| compound | system | theory | shortest bond from adsorbate C to surface Ir [Å] |
|---|---|---|---|
| (1,3-cyclohexadiene)(methylcyclopentadienyl)iridium adsorbed on Ir(111), with a quarter layer of O in fcc hollows (2×2) | coverage 0.98 per nm², intact | rev-vdW-DF2 | 2.15 |